| formula | symmetry | system | theory | remark | result |
|---|---|---|---|---|---|
| reaction MoH2Cp2* → MoHCp2* + H* on Si-terminated tetragonal MoSi2(112) precovered with 7.3 H per nm² | - | 1.65 nm² cell | harmonic transition-state theory on rev-vdW-DF2 | this method missed its lab check on clean surfaces' barriers; the surface itself rearranges; any barrier to entering the layer is left out; may be too fast, as any rise to the separated fragments isn't counted | log10 of the unblocked reaction probability per gas-surface encounter at 300 °C (no blocking by the layer) 0.0 |
| Co | Fm-3m, No. 225 | in tension along [111], other stresses relaxed | DFT (PBEsol) | past the first instability in PBEsol | lateral strain normal to both the tensile axis and [1-10] at 27.5% elongation -3.1 %; lateral strain normal to both the tensile axis and [1-10] at 30% elongation -3.3 %; lateral strain normal to both the tensile axis and [1-10] at 32.5% elongation -3.4 % |
| Co(CO)3(NO)* → Co(CO)2(NO)* + CO* on Al/Co-terminated CoAl(110) with 17.6 Co/nm² preadsorbed | - | 0.91 nm² cell | harmonic transition-state theory on RPBE//rev-vdW-DF2 | may include the slab's own magnetism; it may split as it lands; only an estimate, as no saddle converged; may be too fast, as any rise to the separated fragments isn't counted; further bonds break past the saddle | log10 kf(200 °C) in s⁻¹ 7.2; log10 kf(300 °C) in s⁻¹ 8.2; log10 kf(400 °C) in s⁻¹ 8.9 |
| gaseous [TaF5]2 | - | name: tantalum pentafluoride dimer | G0W0@ωB97X-D3(BJ)//ωB97X-D3(BJ) | not checked against measurements | electron binding energy of occupied level 7, numbered downward from the highest with degenerate levels taken together 17.7 eV; electron binding energy of occupied level 8, numbered downward from the highest with degenerate levels taken together 18.2 eV; electron binding energy of occupied level 9, numbered downward from the highest with degenerate levels taken together 18.2 eV; electron binding energy of occupied level 10, numbered downward from the highest with degenerate levels taken together 18.7 eV; electron binding energy of occupied level 11, numbered downward from the highest with degenerate levels taken together 19.3 eV; electron binding energy of occupied level 12, numbered downward from the highest with degenerate levels taken together 36.5 eV |
| cleavage of the In–N bond by H3PO4 in water for the In(OH)2(H2O)-NH2 cluster model of InN | - | 3 further explicit waters, etchant at 1 mol/L, a path on which the metal first binds the new group | ωB97M-V/SMD//B3LYP-D4 | this method missed its lab check; includes the metal's uptake of water; the metal may hold too few waters | Gibbs free energy of the reactant complex relative to the separated reactants at 25 °C -56.6 kJ/mol; ΔG for forming the first intermediate, with the bond unbroken and a new non-water ligand on the metal, from the separate reactants at 25 °C -76.9 kJ/mol; Gibbs free energy of TS2 (In–O bond formation) relative to the separated reactants at 25 °C -54.3 kJ/mol; G(INT2) − G(separated reactants) at 25 °C (bond intact, new non-aqua ligand on the metal) -70.4 kJ/mol; Gibbs energy ΔG of the In–N bond-breaking transition state TS3 at 25 °C referenced to infinitely separated reactants -21.9 kJ/mol |
| CH3OH(ads) → CH3(ads) + OH(ads) on F-covered Ir(211), initial F coverage 12.8 atoms nm⁻² | - | 1.09 nm² cell | harmonic transition-state theory on RPBE//rev-vdW-DF2 | the barrier may be far too high, as the path may not begin at the reactant's lowest pose; any barrier to entering the layer is left out | log10 of the unblocked reaction probability per gas-surface encounter at 300 °C (no blocking by the layer) -15.1 |
| amorphous In-Ga oxide (In:Ga = 2:1) | - | O atom (bonded to 3 In; 2.76 Å from the defect) at interstitial H (charge -1; as a hydroxyl; nearest metals Ga at 2.5 Å, In at 2.7 Å, In at 2.8 Å, In at 3.0 Å and In at 3.1 Å) | HSE06 on r2SCAN geometries | such values missed their lab check; a learned potential made the glass; it may ionize in a larger cell; metals trap two of the electrons, and in HSE06 such forms are almost never as stable as charge +1; includes a lasting rearrangement of the glass | ¹⁷O quadrupole coupling C_Q (eQV_zz/h) 6.82 MHz |
| diffusion of the interstitial C along the Σ3 (112)[1-10] symmetric tilt grain boundary in fluorite CoSi2 | - | - | DFT (r2SCAN) | not checked against measurements; some host atoms leave their sites in the lowest form; the defect's lowest form includes an antisite, and might come apart | E_segr vs the same defect in bulk CoSi2 (<0 = bound) -0.71 eV |
| OsAl | Pm-3m | free-standing 0.48 nm diameter [100] nanowire, 4 atoms per repeat, as Al2Os2 | PBEsol + non-self-consistent spin-orbit coupling on rescaled r2SCAN geometries | - | Fermi-level DOS per atom 1.90 states/(eV atom) |
| second transition state in the aqueous cleavage of the Si-O bond of Si(CH3)2(OH)-OSi(OH)3 (a cluster model of a low-k organosilicate) by HF with H3PO4 | - | 3 further explicit waters, etchant at 1 mol/L, its parts already together, associative path; at this point: H transfer | B3LYP-D4/C-PCM | - | distance between the central Si and the leaving O 1.836 Å; modulus of the imaginary frequency ωi 604 cm⁻¹ |
| monoclinic Ga2O3 | - | complex of Ca incorporated on the Ga sublattice and N incorporated on the O sublattice, charge +3, spin 1/2, on the O site with 3 Ga at a mean 1.91 Å and the Ga site with 6 O at a mean 2.00 Å, about C1 symmetry, nucleus: Ga with 4 O at 1.78 to 2.02 Å, 2.76 Å from the atom with the most spin | r2SCAN on HSE06 geometries | - | e²qQ/h for ⁶⁹Ga 58.1 MHz; Voronoi spin population of the atom 0.010 electrons |
| reaction Rh(acac)(cod)(g) + 21/2 O3(g) → Rh(s) + 11 CO2(g) + 2 CO(g) + 19/2 H2O(g) | - | acac: acetylacetonate, cod: 1,5-cyclooctadiene | optB88-vdW//rev-vdW-DF2 | this method missed its lab check, putting depositions too far uphill | reaction energy (electronic) -76.93 eV; Gibbs free energy change at 200 °C for gaseous reactants and products each at 1 bar -84.48 eV; Gibbs free energy change at 300 °C for gaseous reactants and products each at 1 bar -86.09 eV; Gibbs free energy change at 400 °C for gaseous reactants and products each at 1 bar -87.69 eV |